First-principles data

According to r2SCAN, Ta substituting for Ti in 1T-TiSe2 (space group P-3m1) (under -3.6% of biaxial strain in the (0001) plane, 1 in 9) has an average DOS within approximately ±0.4 eV of the Fermi level of 0.320 states/eV per atom.
At the PBE level, a neutral H interstitial in MoAl5 (space group P6322) (36-atom cell) shows an average DOS within approximately ±0.4 eV of the Fermi level of 0.210 states/eV per atom.
According to SevenNet-0 (machine-learned potential), orthorhombic Mo$_2$CSi (space group #31) has a volume of 12.9 Å^3/atom.
According to r2SCAN, a (001)-oriented surface of rutile VO$_2$ (7.1 Å thick layer) has a calculated energy band gap of 0.00 eV. Experiment gives bulk VO2 (monoclinic M1, P21/c) a band gap of 0.7 eV (approximate, insulating phase below 68 C).
According to SevenNet-0 (machine-learned potential), orthorhombic Ni$_2$GeSi (space group #31) has a lowest optical-branch frequency at the BZ center (negative for an imaginary mode) of 91.62 1/cm.
At the PBEsol level, the (100) surface of ZnO (space group P42/mnm) (11.1 Å film) shows a surface energy σ of 0.68 J/m2.
According to PBE+SOC, a slab cut parallel to the (001) plane of ZrO$_2$ (thickness ~8 Å, S replacing the outermost O atoms) has a calculated energy band gap of 1.48 eV.
At the RPBE+U level, the (11-20) surface of 9R-ZnS (space group R3m) (7.7 Å film) shows an electron affinity χ of 3.33 eV. Measurements on ZnS (phase not stated) find an electron affinity of 3.8 eV.